DFT results

Ca incorporated on the Al sublattice in wurtzite AlN in P63mc (charge 0, spin 1/2, about Cs symmetry, nucleus: Al with 4 N at 1.88 to 1.90 Å, 3.27 Å from the atom with the most spin) was studied in HSE06, where its ²⁷Al CQ equals 1.80 MHz, its EFG asymmetry parameter η equals 0.88 and its Voronoi spin population of the atom equals -0.001 electrons.